DFT-r2SCAN predicts that an O atom (bonded to 2 In, 1 Ga and 1 Zn at 1.90 to 2.32 Å) in low-density amorphous InGaZnO4 (4.75 g/cm³) (undefected host, quenched structure no. 7) (remark: such values missed their lab check; a learned potential made the glass) has a quadrupole coupling C_Q of ¹⁷O of -2.34 MHz and a field-gradient asymmetry η of 0.47.
LAK on r2SCAN geometries predicts that an O atom (bonded to 2 In, 1 Ga and 1 Zn; 3.61 Å from the defect) at an O vacancy holding one H (charge +1; as H on metal; the missing O was bonded to 1 In, 1 Ga and 2 Zn; nearest metals Zn at 1.8 Å, Zn at 2.1 Å, In at 2.5 Å, Ga at 2.9 Å and Zn at 3.4 Å) in a-In–Ga–Zn–O with cation ratio In:Ga:Zn = 4:2:3 (remark: such values missed their lab check; a learned potential made the glass) has a quadrupole coupling C_Q of ¹⁷O of -2.56 MHz.
HSE06 on r2SCAN geometries predicts that an O atom (bonded to 1 In and 2 Ga; 3.71 Å from the defect) at an O vacancy (charge 0; the missing O was bonded to 1 In and 2 Ga; nearest metals Ga at 1.4 Å, Ga at 2.0 Å, In at 2.1 Å, Ga at 3.4 Å and Ga at 3.4 Å) in non-crystalline In-Ga oxide of metal composition In:Ga = 1:2 (remark: such values missed their lab check; a learned potential made the glass) has a quadrupole coupling C_Q of ¹⁷O of -4.79 MHz.
HSE06 on r2SCAN geometries predicts that an O atom (bonded to 2 Ga; 3.99 Å from the defect) at an O vacancy holding one H (charge -1; as H on metal; the missing O was bonded to 2 Ga and 2 Zn; nearest metals Ga at 1.4 Å, Ga at 1.7 Å, Ga at 2.1 Å, Ga at 3.0 Å and Ga at 3.6 Å) in non-crystalline Ga-Zn oxide of metal composition Ga:Zn = 5:1 (remark: such values missed their lab check; a learned potential made the glass; metals trap two of the electrons, and in HSE06 such forms are almost never as stable as charge +1) has a quadrupole coupling C_Q of ¹⁷O of 6.01 MHz.
DFT-r2SCAN gives an O atom (bonded to 1 In, 1 Ga and 2 Zn; 3.65 Å from the defect) at interstitial H (charge +1; as a hydroxyl; nearest metals In at 2.6 Å, In at 2.7 Å, In at 2.7 Å, Zn at 2.9 Å and Ga at 3.0 Å) in a-In–Ga–Zn–O with cation ratio In:Ga:Zn = 3:1:2 (remark: such values missed their lab check; a learned potential made the glass; the structure isn't a minimum in HSE06) a quadrupole coupling C_Q of ¹⁷O of 3.55 MHz and a field-gradient asymmetry η of 0.73.
r2SCAN with semicore states predicts that an O atom (bonded to 1 In and 3 Zn at 1.96 to 2.11 Å) in a-In–Ga–Zn–O with cation ratio In:Ga:Zn = 1:3:2 (undefected host, quenched structure no. 3) (remark: such values missed their lab check; a learned potential made the glass; the sign means little, as η is near 1) has a quadrupole coupling C_Q of ¹⁷O of 1.93 MHz.
LAK on r2SCAN geometries gives an O atom (bonded to 1 In and 4 Zn at 1.98 to 2.40 Å) in non-crystalline In-Zn oxide of metal composition In:Zn = 1:3 (undefected host, quenched structure no. 2) (remark: such values missed their lab check; a learned potential made the glass) a quadrupole coupling C_Q of ¹⁷O of 2.16 MHz.
HSE06 on r2SCAN geometries predicts that an O atom (bonded to 1 In and 2 Ga; 3.98 Å from the defect) at interstitial H (charge -1; as a hydroxyl; nearest metals Zn at 2.5 Å, Ga at 2.5 Å, In at 2.8 Å, Zn at 2.8 Å and In at 3.0 Å) in a-In–Ga–Zn–O with cation ratio In:Ga:Zn = 2:2:1 (remark: such values missed their lab check; a learned potential made the glass; metals trap two of the electrons, and in HSE06 such forms are almost never as stable as charge +1) has a quadrupole coupling C_Q of ¹⁷O of 4.90 MHz.
DFT-r2SCAN gives an O atom (bonded to 2 In and 2 Zn; 3.63 Å from the defect) at interstitial H (charge -1; as H on metal; nearest metals Zn at 1.7 Å, Zn at 1.7 Å, Ga at 2.5 Å, Zn at 3.0 Å and Ga at 3.2 Å) in amorphous In-Ga-Zn oxide (In:Ga:Zn = 1:1:2) (remark: such values missed their lab check; a learned potential made the glass; usually not the lowest form at this charge; the sign means little, as η is near 1) a quadrupole coupling C_Q of ¹⁷O of -3.11 MHz and a field-gradient asymmetry η of 0.96.
HSE06 on r2SCAN geometries gives an O atom (bonded to 2 In and 1 Ga; to 3 In and 1 Zn without the defect; 1.88 Å from the defect) at interstitial H (charge -1; as a hydroxyl; nearest metals In at 2.5 Å, In at 2.6 Å, In at 2.6 Å, In at 2.7 Å and Zn at 3.4 Å) in a-In–Ga–Zn–O with cation ratio In:Ga:Zn = 5:1:3 (remark: such values missed their lab check; a learned potential made the glass; it may ionize in a larger cell; metals trap two of the electrons, and in HSE06 such forms are almost never as stable as charge +1; includes a lasting rearrangement of the glass) a quadrupole coupling C_Q of ¹⁷O of 4.98 MHz.